{"compound": "Ca2NiAuN", "space_group": "P4/mmm", "method": "OFR2", "V/N [Å^3/atom]": 18}
{"compound": "PbGe2Si2", "space_group": "R3m", "method": "HSE06", "electronic DOS in a window of about ±0.2 eV centered on the Fermi energy [states/eV per atom]": 0.026}
{"compound": "Ta2CN", "space_group": "P3m1", "method": "r2SCAN+D3(BJ)", "enthalpy of formation [eV atom⁻¹]": -0.5}
{"compound": "In3AlN3Sb", "space_group": "Pmm2", "method": "PET-OMat-S (machine-learned potential)", "enthalpy of formation [eV atom⁻¹]": 0.0}
{"compound": "Zr2CrIr", "space_group": "Cmmm", "method": "MS1", "electronic DOS in a window of about ±0.4 eV centered on the Fermi energy [states/eV per atom]": 0.689, "spin polarization around the Fermi energy [%]": -53.87, "maximum local spin moment [μB]": 1.638}
{"compound": "CuAl2-type iron digermanide", "system": "under 9 GPa pressure", "method": "r2SCAN", "minimum optical phonon frequency ω_min at the Γ point (imaginary modes negative) [cm-1]": 150.6}
{"compound": "FePd3", "space_group": "P4/mmm", "method": "MACE-MPA-0 (machine-learned potential)", "V/N [Å^3/atom]": 15}
{"compound": "Sc3In3YN7", "space_group": "R3m", "method": "HSE06", "electron effective mass [m_e]": 0.66}